Calculated properties

tetragonal Fe₂Pt₃Ni₃ (space group P-4m2, #115)
functional: PET-OMat-S (machine-learned potential)
enthalpy of formation: -0.19 eV/atom

rhombohedral GaAlAsSb (space group R3m, #160), +1.5% uniaxial strain along [0001]
functional: HSE06@PBE
computed direct band gap: 0.972 eV

cubic SiTi (space group Fm-3m, #225), -1.5% biaxial strain in the (001) plane
functional: PBEsol
remark: without LO-TO splitting
highest Γ-point phonon frequency: 433 1/cm

CaY (space group Pm-3m), -3% uniaxial strain along [110], other dimensions held
functional: PBE
N(E) within ~0.2 eV of EF: 1.636 states/eV per atom
mean magnitude of the group velocity on the Fermi surface: 2.351 10⁵ m/s
strain energy Es: 5.673 meV atom⁻¹
uniaxial tensile stress (negative in compression): -1.719 GPa